A surface Ir atom (bonded to 9 Ir, and to S of the adsorbate; 0.1 Å above the adsorbate-free surface's top heavy atom; one of 3 alike) beside reacted SF4 (split into F3S (on Ir) and F (on Ir)) on bare Ir(111) (coverage 0.98 per nm²) was studied in PBEsol ΔSCF on r²SCAN+rVV10 geometries (remark: its lab check passed, but had no case like this; other products may be lower), where its core-level Ir 4f7/2 binding energy (from the Fermi level, calibrated to one measured line) equals 60.43 eV and its core-level Ir 4f7/2 binding-energy shift (relative to the substrate's own line) equals -0.38 eV.